Computed values

- Ba3Lu2O5Te (P4/mmm, no. 123): DFT-r2SCAN in-plane (ab) electron effective mass 0.71 mₑ, electron effective mass me* along the c direction 0.34 mₑ
- IrCuAl2 (Cmme, no. 67): DFT-r2SCAN 450 nm reflectance 48 %, 550 nm reflectance 51 %, 633 nm reflectance 54 %, 650 nm reflectance 54 %
- Cd5(BO3)3F (Cm, no. 8): DFT-r2SCAN number of electrons in occupied 2p states per F atom 5.8, normalized first moment of the occupied F 2p projected density of states about the VBM -3.86 eV
- CaNbO3 (P-1): DFT-r2SCAN shear modulus of elasticity 60.5 GPa, Young modulus 159 GPa, Poisson's ratio σ 0.31, crystallographic density Dx 4.61 g/cm^3, hydrostatic bulk modulus 136 GPa, universal anisotropic index 0.49